First-principles data

At the HISS level, the (311) facet of La3Sb (lanthanum antimonide) in Pm-3m (film thickness 8.9 Å) shows a mean density of states in a window of roughly ±0.2 eV centred on EF of 0.940 states/eV per atom.
At the TM level, Pt2GeSi2 in P21/m shows a mean density of states in a window of roughly ±0.2 eV centred on EF of 0.311 states/eV per atom.
At the DFT-PBEsol level, the (110) facet of CdHg2Te3 (cadmium mercury telluride) in F222 (film thickness 7.5 Å) shows a mean density of states in a window of roughly ±0.2 eV centred on EF of 0.196 states/eV per atom.
According to DFT-PBEsol, a (110)-oriented slab of Sr-Zn-In compound Sr4ZnIn (roughly 8 Å in thickness, outermost In sites occupied by Ga) has a mean density of states in a window of roughly ±0.2 eV centred on EF of 0.869 states/eV per atom.
At the DFT-r2SCAN level, a (010)-oriented slab of Y-Sc-Rh compound Y2ScRh3 (thickness ≈ 14 Å, indexed as {110} in the underlying cubic cell, Ir substituted for the outermost Rh) shows a mean density of states in a window of roughly ±0.2 eV centred on EF of 0.514 states/eV per atom.
According to DFT-HSE06, the (11-20) facet of MgB (magnesium boride) in R-3m (film thickness 4.7 Å) (remark: doubtful) has a mean density of states in a window of roughly ±0.2 eV centred on EF of 0.361 states/eV per atom.
At the DFT-PBEsol level, the (110) facet of GaSn2Sb (gallium tin antimonide) in I-42d (film thickness 4.5 Å) shows a mean density of states in a window of roughly ±0.2 eV centred on EF of 0.383 states/eV per atom.
According to DFT-PBEsol, the (100) facet of Au4In2SnSb (gold indium tin antimonide) in I4/mmm (film thickness 8.4 Å) (remark: doubtful) has a mean density of states in a window of roughly ±0.2 eV centred on EF of 0.379 states/eV per atom.